At the r2SCAN level, ZnSc$_2$SeS$_3$ (Cm, #8) shows a mean distance d$_{avg}$ of the 4 nearest atoms from the Sc site of 2.482 angstrom.
At the r2SCAN level, Sc$_3$GaP$_4$ (Pm, #6) shows a mean distance d$_{avg}$ of the 4 nearest atoms from the Sc site of 2.593 angstrom.